Simulation summary

Within PBEsol+D3(BJ), the (001) surface of beta-PbO2 (P42/mnm) (8.5 Å film) (remark: doubtful: it includes the strain energy of another functional's geometry) is found to have a surface energy of 1.62 J/m².
The (100) surface of CsK2AsO4 (I-42m) (15.9 Å film) was studied in HSE03 (remark: doubtful: it includes the strain energy of another functional's geometry), where its surface energy equals 0.32 J/m².
Within r2SCAN meta-GGA, the (100) surface of Ga4AlSb5 (I-4) (9.7 Å film) (remark: doubtful: it includes the strain energy of another functional's geometry) is found to have a surface energy of 0.79 J/m².
Within DFT (PBEsol), the (010) surface of Mg2La3In4 (C2/m) (7.4 Å film) is found to have a surface energy of 1.00 J/m².
Within rigid-ion Morse (force field), the (11-20) surface of MgO (P63mc) (6.5 Å film) is found to have a surface energy of 1.25 J/m². Measurements on MgO (Fm-3m) find a mean surface energy of 1 J/m² (298 K, in vacuum or inert gas).
The (10-10) surface of LaRhGa (P-62m) (6.1 Å film) was studied in HSE06 hybrid DFT (remark: doubtful: it includes the strain energy of another functional's geometry), where its surface energy equals 1.09 J/m².
Within DFT (PBEsol), the (0001) surface of Mn2Ga2Sn (P-3m1) (5.0 Å film) is found to have a surface energy of 1.48 J/m².
Within DFT-LDA, the (110) surface of VMn2Co (Fm-3m) (6.0 Å film) (remark: doubtful: it includes the strain energy of another functional's geometry) is found to have a surface energy of 3.31 J/m².
Within r2SCAN meta-GGA, the (100) surface of CsAuTe2Se (C2/c) (9.7 Å film) is found to have a surface energy of 0.29 J/m².
The (100) surface of YbAu3 (Pmmn) (9.9 Å film) was studied in DFT (PBEsol), where its surface energy equals 0.95 J/m².
Within PBEsol+SOC, the (100) surface of AmOCl (P4/nmm) (9.9 Å film) (remark: doubtful: differences from other cells or methods may come from unequal k-meshes, smearings or other settings) is found to have a surface energy of 0.67 J/m².
Within PET-OMAD-S (machine-learned potential), the (001) surface of Li2AuSn2 (I41/amd) (14.7 Å film) is found to have a surface energy of 0.90 J/m².
The (100) surface of LiAgMoO4 (I-4) (5.0 Å film) was studied in r2SCAN meta-GGA, where its surface energy equals 0.33 J/m².
Within MACE-MPA-0 (machine-learned potential), the (11-20) surface of CuAlSe2 (R3m) (5.9 Å film) is found to have a surface energy of 0.28 J/m².
The (110) surface of Ti5Ru4Ga (P4/mmm) (8.7 Å film) was studied in r2SCAN meta-GGA, where its surface energy equals 2.39 J/m².
Within DFT (PBEsol), the (100) surface of La4RuIr (Cmmm) (4.7 Å film) is found to have a surface energy of 0.87 J/m².